crystal	case	theory	remark	result
gas-phase ligand exchange Ni(CH2CHCH2)Cp + Al(CH3)2Cl → NiCpCl + Al(CH2CHCH2)(CH3)2	-	collision-limit rate theory on CCSD(T)//ωB97X-D3(BJ)	not checked against measurements; no saddle was found, and the real rate may be far lower; a large T1 diagnostic; one step's saddle wasn't found in DFT; needs a change of spin, so may be far slower	log10 of an upper bound on the rate constant in cm³ molecule⁻¹ s⁻¹ (100 °C, triplet path, high-pressure limit) -28.9; log10 of an upper bound on the rate constant in cm³ molecule⁻¹ s⁻¹ (200 °C, triplet path, high-pressure limit) -24.6; log10 of an upper bound on the rate constant in cm³ molecule⁻¹ s⁻¹ (300 °C, triplet path, high-pressure limit) -21.8; log10 of an upper bound on the rate constant in cm³ molecule⁻¹ s⁻¹ (400 °C, triplet path, high-pressure limit) -19.8
the gas-phase protolysis AlCl3 + H2O2 → Al(OOH)Cl2 + HCl	-	collision-limit rate theory on CCSD(T)//ωB97X-D3(BJ)	the same calculation in ωB97M-V missed its lab check on rates; no saddle was found, and the real rate may be far lower; a second search found a slower path, over a saddle	log10 of an upper bound on the rate constant in cm³ molecule⁻¹ s⁻¹ (100 °C, high-pressure limit) -9.8; log10 of an upper bound on the rate constant in cm³ molecule⁻¹ s⁻¹ (200 °C, high-pressure limit) -9.8; log10 of an upper bound on the rate constant in cm³ molecule⁻¹ s⁻¹ (300 °C, high-pressure limit) -9.7; log10 of an upper bound on the rate constant in cm³ molecule⁻¹ s⁻¹ (400 °C, high-pressure limit) -9.7
gas-phase formation of CuCl and AlCl2I from CuI and AlCl3 via ligand exchange	-	collision-limit rate theory on ωB97M-V//ωB97X-D3(BJ)	not checked against measurements; no saddle was found, and the real rate may be far lower; the pair may be trapped as a complex	log10 of an upper bound on the rate constant in cm³ molecule⁻¹ s⁻¹ (100 °C, high-pressure limit) -16.7; log10 of an upper bound on the rate constant in cm³ molecule⁻¹ s⁻¹ (200 °C, high-pressure limit) -15.1; log10 of an upper bound on the rate constant in cm³ molecule⁻¹ s⁻¹ (300 °C, high-pressure limit) -14.0; log10 of an upper bound on the rate constant in cm³ molecule⁻¹ s⁻¹ (400 °C, high-pressure limit) -13.2
the gas-phase ligand exchange HfCl4 + AlI3 → HfCl3I + AlClI2	-	collision-limit rate theory on PBE0-D3(BJ)//ωB97X-D3(BJ)	not checked against measurements; no saddle was found, and the real rate may be far lower	log10 of an upper bound on the rate constant in cm³ molecule⁻¹ s⁻¹ (100 °C, high-pressure limit) -10.1; log10 of an upper bound on the rate constant in cm³ molecule⁻¹ s⁻¹ (200 °C, high-pressure limit) -9.9; log10 of an upper bound on the rate constant in cm³ molecule⁻¹ s⁻¹ (300 °C, high-pressure limit) -9.9; log10 of an upper bound on the rate constant in cm³ molecule⁻¹ s⁻¹ (400 °C, high-pressure limit) -9.8
homogeneous gas-phase protolytic reaction between HfF4 and N2H4 producing Hf(NH2NH)F3 and HF	-	collision-limit rate theory on r2SCAN-D4//ωB97X-D3(BJ)	the same calculation in ωB97M-V missed its lab check on rates; no saddle was found, and the real rate may be far lower; a second search found a slower path, over a saddle	log10 of an upper bound on the rate constant in cm³ molecule⁻¹ s⁻¹ (100 °C, high-pressure limit) -18.6; log10 of an upper bound on the rate constant in cm³ molecule⁻¹ s⁻¹ (200 °C, high-pressure limit) -16.7; log10 of an upper bound on the rate constant in cm³ molecule⁻¹ s⁻¹ (300 °C, high-pressure limit) -15.4; log10 of an upper bound on the rate constant in cm³ molecule⁻¹ s⁻¹ (400 °C, high-pressure limit) -14.4
gas-phase formation of ScCl2I and AlClI2 from ScCl3 and AlI3 via ligand exchange	-	collision-limit rate theory on PW6B95-D3(BJ)//ωB97X-D3(BJ)	not checked against measurements; no saddle was found, and the real rate may be far lower; one step's saddle wasn't found in DFT; the pair may be trapped as a complex	log10 of an upper bound on the rate constant in cm³ molecule⁻¹ s⁻¹ (100 °C, high-pressure limit) -9.8; log10 of an upper bound on the rate constant in cm³ molecule⁻¹ s⁻¹ (200 °C, high-pressure limit) -9.7; log10 of an upper bound on the rate constant in cm³ molecule⁻¹ s⁻¹ (300 °C, high-pressure limit) -9.7; log10 of an upper bound on the rate constant in cm³ molecule⁻¹ s⁻¹ (400 °C, high-pressure limit) -9.6
the gas-phase protolysis ScCl3 + H2O2 → Sc(OOH)Cl2 + HCl	-	collision-limit rate theory on CCSD(T)//ωB97X-D3(BJ)	the same calculation in ωB97M-V missed its lab check on rates; no saddle was found, and the real rate may be far lower	log10 of an upper bound on the rate constant in cm³ molecule⁻¹ s⁻¹ (100 °C, high-pressure limit) -9.4; log10 of an upper bound on the rate constant in cm³ molecule⁻¹ s⁻¹ (200 °C, high-pressure limit) -9.3; log10 of an upper bound on the rate constant in cm³ molecule⁻¹ s⁻¹ (300 °C, high-pressure limit) -9.3; log10 of an upper bound on the rate constant in cm³ molecule⁻¹ s⁻¹ (400 °C, high-pressure limit) -9.3
gas-phase formation of MoOCl2I and AlClI2 from MoOCl3 and AlI3 via ligand exchange	-	collision theory for hard spheres 5 Å across	not checked against measurements; no saddle was found, and the real rate may be far lower	log10 of an upper bound on the rate constant in cm³ molecule⁻¹ s⁻¹ (100 °C, high-pressure limit) -9.7; log10 of an upper bound on the rate constant in cm³ molecule⁻¹ s⁻¹ (200 °C, high-pressure limit) -9.7; log10 of an upper bound on the rate constant in cm³ molecule⁻¹ s⁻¹ (300 °C, high-pressure limit) -9.6; log10 of an upper bound on the rate constant in cm³ molecule⁻¹ s⁻¹ (400 °C, high-pressure limit) -9.6
ScBr3 + SiH4 → Sc(SiH3)Br2 + HBr (silylation, gas phase)	-	collision-limit rate theory on PW6B95-D3(BJ)//ωB97X-D3(BJ)	not checked against measurements; no saddle was found, and the real rate may be far lower	log10 of an upper bound on the rate constant in cm³ molecule⁻¹ s⁻¹ (100 °C, high-pressure limit) -39.1; log10 of an upper bound on the rate constant in cm³ molecule⁻¹ s⁻¹ (200 °C, high-pressure limit) -32.5; log10 of an upper bound on the rate constant in cm³ molecule⁻¹ s⁻¹ (300 °C, high-pressure limit) -28.2; log10 of an upper bound on the rate constant in cm³ molecule⁻¹ s⁻¹ (400 °C, high-pressure limit) -25.1
gas-phase oxidative addition of SiH4 to RhH(CO)3 to form RhH2(SiH3)(CO)3	-	collision-limit rate theory on CCSD(T)//ωB97X-D3(BJ)	the same calculation in ωB97M-V missed its lab check on rates; no saddle was found, and the real rate may be far lower; may be far slower at low pressure	log10 of an upper bound on the rate constant in cm³ molecule⁻¹ s⁻¹ (100 °C, high-pressure limit) -9.4; log10 of an upper bound on the rate constant in cm³ molecule⁻¹ s⁻¹ (200 °C, high-pressure limit) -9.3; log10 of an upper bound on the rate constant in cm³ molecule⁻¹ s⁻¹ (300 °C, high-pressure limit) -9.3; log10 of an upper bound on the rate constant in cm³ molecule⁻¹ s⁻¹ (400 °C, high-pressure limit) -9.4
gas-phase formation of Rh(CH3)Cl2 and Al(CH3)2Cl from RhCl3 and Al(CH3)3 via ligand exchange	-	collision theory for hard spheres 5 Å across	not checked against measurements; no saddle was found, and the real rate may be far lower; needs a change of spin, so may be far slower; the pair may be trapped as a complex	log10 of an upper bound on the rate constant in cm³ molecule⁻¹ s⁻¹ (100 °C, singlet path, high-pressure limit) -9.5; log10 of an upper bound on the rate constant in cm³ molecule⁻¹ s⁻¹ (200 °C, singlet path, high-pressure limit) -9.5; log10 of an upper bound on the rate constant in cm³ molecule⁻¹ s⁻¹ (300 °C, singlet path, high-pressure limit) -9.4; log10 of an upper bound on the rate constant in cm³ molecule⁻¹ s⁻¹ (400 °C, singlet path, high-pressure limit) -9.4
gas-phase formation of MoH(O)2Br and BH2Br from MoO2Br2 and BH3 via ligand exchange	-	collision-limit rate theory on CCSD(T)//ωB97X-D3(BJ)	not checked against measurements; no saddle was found, and the real rate may be far lower	log10 of an upper bound on the rate constant in cm³ molecule⁻¹ s⁻¹ (100 °C, high-pressure limit) -14.9; log10 of an upper bound on the rate constant in cm³ molecule⁻¹ s⁻¹ (200 °C, high-pressure limit) -13.4; log10 of an upper bound on the rate constant in cm³ molecule⁻¹ s⁻¹ (300 °C, high-pressure limit) -12.4; log10 of an upper bound on the rate constant in cm³ molecule⁻¹ s⁻¹ (400 °C, high-pressure limit) -11.7
homogeneous gas-phase protolytic reaction between ZnCl2 and CH3OH producing Zn(CH3O)Cl and HCl	-	collision-limit rate theory on PW6B95-D3(BJ)//ωB97X-D3(BJ)	the same calculation in ωB97M-V missed its lab check on rates; no saddle was found, and the real rate may be far lower	log10 of an upper bound on the rate constant in cm³ molecule⁻¹ s⁻¹ (100 °C, high-pressure limit) -22.6; log10 of an upper bound on the rate constant in cm³ molecule⁻¹ s⁻¹ (200 °C, high-pressure limit) -19.7; log10 of an upper bound on the rate constant in cm³ molecule⁻¹ s⁻¹ (300 °C, high-pressure limit) -17.8; log10 of an upper bound on the rate constant in cm³ molecule⁻¹ s⁻¹ (400 °C, high-pressure limit) -16.5
gas-phase oxidative addition IrCp + H2 → IrH2Cp	-	collision theory for hard spheres 5 Å across	not checked against measurements; no saddle was found, and the real rate may be far lower; needs a change of spin, so may be far slower; may be far slower at low pressure	log10 of an upper bound on the rate constant in cm³ molecule⁻¹ s⁻¹ (100 °C, singlet path, high-pressure limit) -8.8; log10 of an upper bound on the rate constant in cm³ molecule⁻¹ s⁻¹ (200 °C, singlet path, high-pressure limit) -8.8; log10 of an upper bound on the rate constant in cm³ molecule⁻¹ s⁻¹ (300 °C, singlet path, high-pressure limit) -8.7; log10 of an upper bound on the rate constant in cm³ molecule⁻¹ s⁻¹ (400 °C, singlet path, high-pressure limit) -8.7
the gas-phase ligand exchange ZrF4 + Al(CH3)3 → Zr(CH3)F3 + Al(CH3)2F	-	collision-limit rate theory on ωB97M-V//ωB97X-D3(BJ)	not checked against measurements; no saddle was found, and the real rate may be far lower; the pair may be trapped as a complex	log10 of an upper bound on the rate constant in cm³ molecule⁻¹ s⁻¹ (100 °C, high-pressure limit) -10.6; log10 of an upper bound on the rate constant in cm³ molecule⁻¹ s⁻¹ (200 °C, high-pressure limit) -10.1; log10 of an upper bound on the rate constant in cm³ molecule⁻¹ s⁻¹ (300 °C, high-pressure limit) -9.9; log10 of an upper bound on the rate constant in cm³ molecule⁻¹ s⁻¹ (400 °C, high-pressure limit) -9.7
the gas-phase ligand exchange NbF5 + Zn(C2H5)2 → Nb(C2H5)F4 + Zn(C2H5)F	-	collision-limit rate theory on PW6B95-D3(BJ)//ωB97X-D3(BJ)	not checked against measurements; no saddle was found, and the real rate may be far lower	log10 of an upper bound on the rate constant in cm³ molecule⁻¹ s⁻¹ (100 °C, high-pressure limit) -13.1; log10 of an upper bound on the rate constant in cm³ molecule⁻¹ s⁻¹ (200 °C, high-pressure limit) -12.2; log10 of an upper bound on the rate constant in cm³ molecule⁻¹ s⁻¹ (300 °C, high-pressure limit) -11.6; log10 of an upper bound on the rate constant in cm³ molecule⁻¹ s⁻¹ (400 °C, high-pressure limit) -11.2
gas-phase formation of ZrHCl3 and BH2Cl from ZrCl4 and BH3 via ligand exchange	-	collision-limit rate theory on PW6B95-D3(BJ)//ωB97X-D3(BJ)	not checked against measurements; no saddle was found, and the real rate may be far lower	log10 of an upper bound on the rate constant in cm³ molecule⁻¹ s⁻¹ (100 °C, high-pressure limit) -21.9; log10 of an upper bound on the rate constant in cm³ molecule⁻¹ s⁻¹ (200 °C, high-pressure limit) -18.8; log10 of an upper bound on the rate constant in cm³ molecule⁻¹ s⁻¹ (300 °C, high-pressure limit) -16.9; log10 of an upper bound on the rate constant in cm³ molecule⁻¹ s⁻¹ (400 °C, high-pressure limit) -15.5
gas-phase formation of IrCl(CO)4 and AlHCl2 from IrH(CO)4 and AlCl3 via ligand exchange	-	collision-limit rate theory on PBE0-D3(BJ)//ωB97X-D3(BJ)	not checked against measurements; no saddle was found, and the real rate may be far lower; one step's saddle wasn't found in DFT	log10 of an upper bound on the rate constant in cm³ molecule⁻¹ s⁻¹ (100 °C, high-pressure limit) -30.5; log10 of an upper bound on the rate constant in cm³ molecule⁻¹ s⁻¹ (200 °C, high-pressure limit) -26.0; log10 of an upper bound on the rate constant in cm³ molecule⁻¹ s⁻¹ (300 °C, high-pressure limit) -23.0; log10 of an upper bound on the rate constant in cm³ molecule⁻¹ s⁻¹ (400 °C, high-pressure limit) -20.9
the gas-phase protolysis AlCl3 + (CH3)2NNH2 → Al(CH3N(CH3)NH)Cl2 + HCl	-	collision-limit rate theory on CCSD(T)//ωB97X-D3(BJ)	the same calculation in ωB97M-V missed its lab check on rates; no saddle was found, and the real rate may be far lower; the pair may be trapped as a complex	log10 of an upper bound on the rate constant in cm³ molecule⁻¹ s⁻¹ (100 °C, high-pressure limit) -14.0; log10 of an upper bound on the rate constant in cm³ molecule⁻¹ s⁻¹ (200 °C, high-pressure limit) -13.3; log10 of an upper bound on the rate constant in cm³ molecule⁻¹ s⁻¹ (300 °C, high-pressure limit) -12.7; log10 of an upper bound on the rate constant in cm³ molecule⁻¹ s⁻¹ (400 °C, high-pressure limit) -12.3
insertion TaF5(g) + SiCl2(g) → Ta(SiCl2F)F4(g)	-	collision theory for hard spheres 5 Å across	not checked against measurements; no saddle was found, and the real rate may be far lower; may be far slower at low pressure	log10 of an upper bound on the rate constant in cm³ molecule⁻¹ s⁻¹ (100 °C, high-pressure limit) -9.6; log10 of an upper bound on the rate constant in cm³ molecule⁻¹ s⁻¹ (200 °C, high-pressure limit) -9.5; log10 of an upper bound on the rate constant in cm³ molecule⁻¹ s⁻¹ (300 °C, high-pressure limit) -9.5; log10 of an upper bound on the rate constant in cm³ molecule⁻¹ s⁻¹ (400 °C, high-pressure limit) -9.5
gas-phase formation of CoHCl and BH2Cl from CoCl2 and BH3 via ligand exchange	-	collision-limit rate theory on ωB97M-V//ωB97X-D3(BJ)	not checked against measurements; no saddle was found, and the real rate may be far lower	log10 of an upper bound on the rate constant in cm³ molecule⁻¹ s⁻¹ (100 °C, high-pressure limit) -16.3; log10 of an upper bound on the rate constant in cm³ molecule⁻¹ s⁻¹ (200 °C, high-pressure limit) -14.5; log10 of an upper bound on the rate constant in cm³ molecule⁻¹ s⁻¹ (300 °C, high-pressure limit) -13.3; log10 of an upper bound on the rate constant in cm³ molecule⁻¹ s⁻¹ (400 °C, high-pressure limit) -12.5
vapor-phase exchange reaction of ScCl3 with SiH3N(CH3)2 yielding Sc(N(CH3)2)Cl2 and SiH3Cl	-	collision-limit rate theory on r2SCAN-D4//ωB97X-D3(BJ)	not checked against measurements; no saddle was found, and the real rate may be far lower; the pair may be trapped as a complex	log10 of an upper bound on the rate constant in cm³ molecule⁻¹ s⁻¹ (100 °C, high-pressure limit) -14.9; log10 of an upper bound on the rate constant in cm³ molecule⁻¹ s⁻¹ (200 °C, high-pressure limit) -13.9; log10 of an upper bound on the rate constant in cm³ molecule⁻¹ s⁻¹ (300 °C, high-pressure limit) -13.1; log10 of an upper bound on the rate constant in cm³ molecule⁻¹ s⁻¹ (400 °C, high-pressure limit) -12.6
gas-phase oxidative addition of HI to Ir(acac) to give IrH(acac)I	acac: acetylacetonate	collision theory for hard spheres 5 Å across	not checked against measurements; no saddle was found, and the real rate may be far lower; may be far slower at low pressure	log10 of an upper bound on the rate constant in cm³ molecule⁻¹ s⁻¹ (100 °C, high-pressure limit) -9.6; log10 of an upper bound on the rate constant in cm³ molecule⁻¹ s⁻¹ (200 °C, high-pressure limit) -9.6; log10 of an upper bound on the rate constant in cm³ molecule⁻¹ s⁻¹ (300 °C, high-pressure limit) -9.5; log10 of an upper bound on the rate constant in cm³ molecule⁻¹ s⁻¹ (400 °C, high-pressure limit) -9.5
vapor-phase conversion of AlF3 to Al(N(CH3)2)F2 by protonolysis with HN(CH3)2 (byproduct HF)	-	collision-limit rate theory on r2SCAN-D4//ωB97X-D3(BJ)	the same calculation in ωB97M-V missed its lab check on rates; no saddle was found, and the real rate may be far lower; the pair may be trapped as a complex	log10 of an upper bound on the rate constant in cm³ molecule⁻¹ s⁻¹ (100 °C, high-pressure limit) -21.4; log10 of an upper bound on the rate constant in cm³ molecule⁻¹ s⁻¹ (200 °C, high-pressure limit) -19.0; log10 of an upper bound on the rate constant in cm³ molecule⁻¹ s⁻¹ (300 °C, high-pressure limit) -17.4; log10 of an upper bound on the rate constant in cm³ molecule⁻¹ s⁻¹ (400 °C, high-pressure limit) -16.3
gas-phase formation of MoClI3 and Al(CH3)2I from MoI4 and Al(CH3)2Cl via ligand exchange	-	collision-limit rate theory on CCSD(T)//ωB97X-D3(BJ)	not checked against measurements; no saddle was found, and the real rate may be far lower	log10 of an upper bound on the rate constant in cm³ molecule⁻¹ s⁻¹ (100 °C, high-pressure limit) -12.7; log10 of an upper bound on the rate constant in cm³ molecule⁻¹ s⁻¹ (200 °C, high-pressure limit) -11.8; log10 of an upper bound on the rate constant in cm³ molecule⁻¹ s⁻¹ (300 °C, high-pressure limit) -11.2; log10 of an upper bound on the rate constant in cm³ molecule⁻¹ s⁻¹ (400 °C, high-pressure limit) -10.8
homogeneous gas-phase protolytic reaction between IrCl3 and CH3OH producing Ir(CH3O)Cl2 and HCl	-	collision-limit rate theory on ωB97M-V//ωB97X-D3(BJ)	this method missed its lab check on rates; no saddle was found, and the real rate may be far lower; a ground state's spin is unsure; needs a change of spin, so may be far slower; the pair may be trapped as a complex; a second search found a slower path, over a saddle; strong spin-orbit coupling is left out	log10 of an upper bound on the rate constant in cm³ molecule⁻¹ s⁻¹ (100 °C, singlet path, high-pressure limit) -13.2; log10 of an upper bound on the rate constant in cm³ molecule⁻¹ s⁻¹ (200 °C, singlet path, high-pressure limit) -12.7; log10 of an upper bound on the rate constant in cm³ molecule⁻¹ s⁻¹ (300 °C, singlet path, high-pressure limit) -12.3; log10 of an upper bound on the rate constant in cm³ molecule⁻¹ s⁻¹ (400 °C, singlet path, high-pressure limit) -12.1
the gas-phase protolysis ZnCl2 + N2H4 → Zn(NH2NH)Cl + HCl	-	collision-limit rate theory on PBE0-D3(BJ)//ωB97X-D3(BJ)	the same calculation in ωB97M-V missed its lab check on rates; no saddle was found, and the real rate may be far lower	log10 of an upper bound on the rate constant in cm³ molecule⁻¹ s⁻¹ (100 °C, high-pressure limit) -24.2; log10 of an upper bound on the rate constant in cm³ molecule⁻¹ s⁻¹ (200 °C, high-pressure limit) -20.9; log10 of an upper bound on the rate constant in cm³ molecule⁻¹ s⁻¹ (300 °C, high-pressure limit) -18.6; log10 of an upper bound on the rate constant in cm³ molecule⁻¹ s⁻¹ (400 °C, high-pressure limit) -17.1